Compound; Symmetry; Functional; Formation energy [eV per atom]
KNb2O6Sc; No. 123; r²SCAN; -2.7
Ge5Pb4Sn; No. 44; PET-OMat-S (machine-learned potential); 0.2
InN3Sc2; No. 164; PW91; -1.4
AuInTe2; No. 156; PET-MAD-S 1.6 (machine-learned potential); -0.3